Calculated properties

With TPSS, we obtain for tantalum incorporated on the niobium sublattice (site 1 of 3) in trigonal Nb3WSi2C6 (#156) (1/9 substitution) a near-Fermi-level density of states (DOS, window half-width ≈ 0.4 eV) of 0.432 states/eV per atom.

With SCAN+rVV10, we obtain for neutral interstitial carbon in trigonal Hf6VSb2 (#157) (supercell size: 27 atoms) a near-Fermi-level density of states (DOS, window half-width ≈ 0.4 eV) of 0.701 states/eV per atom.

With HSE06 hybrid DFT, we obtain for molybdenum incorporated on the antimony sublattice in monoclinic ZrSbSe (#12) (1/10 substitution) a near-Fermi-level density of states (DOS, window half-width ≈ 0.4 eV) of 0.189 states/eV per atom.

Calculations on a neutral vacancy on the aluminum sublattice (next to 4 Ag, 6 Al and 2 Cu) in monoclinic Ag3Cu2Al5 (#8) (supercell size: 30 atoms) with MGGAC yield a near-Fermi-level density of states (DOS, window half-width ≈ 0.4 eV) of 0.218 states/eV per atom.

Calculations on CaPtNiGe2 (F222) with GGA-PBEsol yield a near-Fermi-level density of states (DOS, window half-width ≈ 0.4 eV) of 0.606 states/eV per atom.

With r²SCAN+rVV10, we obtain for trigonal VTe2 (#164) a near-Fermi-level density of states (DOS, window half-width ≈ 0.4 eV) of 0.734 states/eV per atom, a DOS spin polarization near E_F of 70.69 % and a maximum local spin moment of 1.660 μB.

With GGA-PBEsol, we obtain for monoclinic Ir3Rh (#12) a near-Fermi-level density of states (DOS, window half-width ≈ 0.4 eV) of 1.021 states/eV per atom.

Calculations on barium incorporated on the strontium sublattice in rhombohedral SrY2Al9 (#166) (1/4 substitution) with HSE06 hybrid DFT yield a near-Fermi-level density of states (DOS, window half-width ≈ 0.4 eV) of 0.363 states/eV per atom.